Calculated properties

## Na2MnSnSe4 [I-4], Al_Mn defect, sublattice concentration 1/4
r²SCAN+rVV10 results
remark: doubtful: the moment doesn't fit the electron count, so bands are partly filled on this k-mesh
net spin magnetization integrated over the cell: 4.25 μ_B
largest atomic spin magnetic moment: 4.445 μ_B

## Na2Pd3O4 [Immm], neutral V_Na defect, periodic cell with 36 atoms
GGA-PBEsol results
remark: doubtful
net spin magnetization integrated over the cell: 0.199 μ_B
largest atomic spin magnetic moment: 0.022 μ_B

## Rb2HOBr (010) surface [P2_1/m], d_slab = 8.8 Å
GGA-PBEsol results
γ_surf: 0.22 J/m^2

## SrNi2Mg3 [P6/mmm]
PET-OMat-S (machine-learned potential) results
arithmetic mean of the Voigt and Reuss shear moduli: 26.48 GPa
isotropic Young's modulus in the Voigt–Reuss–Hill (VRH) scheme: 67.40 GPa
second-order elastic constant C11: 74.92 GPa
second-order elastic constant C12: 28.62 GPa
second-order elastic constant C13: 39.49 GPa
second-order elastic constant C33: 82.37 GPa

## TiPd2Zn3 (110) surface [P4mm], d_slab = 9.0 Å
HSE results
calculated energy gap: 0.00 eV

## Ta4NbPt [Amm2]
r²SCAN results
ΔHf: -0.27 eV/atom

## GaAl3N3Sb [P3m1]
r²SCAN-L results
remark: doubtful: it includes the strain energy of another functional's geometry
ΔHf: -1.00 eV/atom

## Y4Ir2Pd [R-3m]
TM results
mean density of states in a window of roughly ±0.4 eV centred on EF: 0.522 states/eV per atom